r²SCAN run on Hf2GaN in P63/mmc, no. 194, (10-12) surface plane finished: surface energy per unit area = 1.92 J m-2
r²SCAN run on LiZnPS4 (lithium zinc thiophosphate) in I-4, no. 82, (301) surface plane finished: surface energy per unit area = 0.33 J m-2
r²SCAN run on BaAs2 in Pc, no. 7, (010) surface plane finished: surface energy per unit area = 0.53 J m-2
r²SCAN run on Mn5Fe in Cmmm, no. 65, (111) surface plane finished: surface energy per unit area = 1.99 J m-2
r²SCAN run on Fe2Be in I4/mcm, no. 140, (103) surface plane finished: surface energy per unit area = 2.79 J m-2
r²SCAN+rVV10 run on Pb4Ti2Sb2O13 in Imm2, (011) surface (remark: may be polar) finished: surface energy per unit area = 1.16 J m-2
r²SCAN run on La2Mn3IrSi4 in P-4m2, no. 115, (104) surface plane finished: surface energy per unit area = 1.35 J m-2
r²SCAN run on Fe13Co2 in C2/m, no. 12, (10-1) surface plane finished: surface energy per unit area = 2.69 J m-2
r²SCAN run on BaCr2As2 in I4/mmm, no. 139, (103) surface plane finished: surface energy per unit area = 0.74 J m-2
r²SCAN run on Os2Si3 (osmium sesquisilicide) in P-4c2, no. 116, (113) surface plane (remark: may be polar) finished: surface energy per unit area = 2.29 J m-2
GGA-PBEsol run on Ta6AlSb in Pm-3, (211) surface finished: surface energy per unit area = 2.18 J m-2
r²SCAN run on LiH2AsO4 in Pna21, (111) surface finished: surface energy per unit area = 0.40 J m-2
r²SCAN+rVV10 run on Bi2Po3 in R-3m, (0001) surface finished: surface energy per unit area = 0.20 J m-2
r²SCAN run on V7W2Mo2 in C2/m, no. 12, (40-3) surface plane finished: surface energy per unit area = 2.83 J m-2
r²SCAN run on Cu2CdGeTe3Se in Cm, no. 8, (021) surface plane (remark: may be polar) finished: surface energy per unit area = 0.39 J m-2
r²SCAN+rVV10 run on SiClF3 (trifluorochlorosilane) in Cmc21, no. 36, (110) surface plane finished: surface energy per unit area = 0.08 J m-2
r²SCAN run on Mn2Fe7 in P-3m1, no. 164, (0001) surface plane finished: surface energy per unit area = 2.31 J m-2
r²SCAN run on Sr2In7 in P-3m1, (0001) surface finished: surface energy per unit area = 0.62 J m-2
r²SCAN run on Mo2Mn3Si in P63/mmc, no. 194, (11-22) surface plane finished: surface energy per unit area = 2.24 J m-2
r²SCAN+rVV10 run on c-sodium thiophosphate, (100) surface plane finished: surface energy per unit area = 0.43 J m-2
r²SCAN run on ZnBe3Te4 in P-43m, no. 215, (100) surface plane finished: surface energy per unit area = 0.62 J m-2
r²SCAN run on hexagonal Li3P in P63/mmc, (0001) surface finished: surface energy per unit area = 0.52 J m-2
r²SCAN run on ZnAl2GeN4 in I-42m, no. 121, (102) surface plane finished: surface energy per unit area = 2.30 J m-2
r²SCAN+rVV10 run on orthorhombic magnesium silicon nitride in Pna21, no. 33, (010) surface plane finished: surface energy per unit area = 2.35 J m-2
r²SCAN run on Fe5Ga2B2 in Cmce, no. 64, (100) surface plane finished: surface energy per unit area = 1.44 J m-2
r²SCAN run on Ca3MgSi2O8 in P21/c, (11-1) surface finished: surface energy per unit area = 1.25 J m-2
r²SCAN+rVV10 run on ErPbH in P4/nmm, no. 129, (210) surface plane finished: surface energy per unit area = 0.98 J m-2
r²SCAN run on Zr3SnO8 in P-43m, no. 215, (211) surface plane finished: surface energy per unit area = 1.39 J m-2
r²SCAN run on Sr3Ni4Zn4 in I-43m, no. 217, (110) surface plane, nonmagnetic calculation finished: surface energy per unit area = 0.86 J m-2
r²SCAN run on chalcopyrite CdSnSb2, (312) surface plane finished: surface energy per unit area = 0.50 J m-2
r²SCAN+rVV10 run on chalcopyrite copper gallium telluride, (101) surface plane finished: surface energy per unit area = 0.57 J m-2
r²SCAN run on Sr2Al3Si in Pmm2, no. 25, (010) surface plane finished: surface energy per unit area = 0.95 J m-2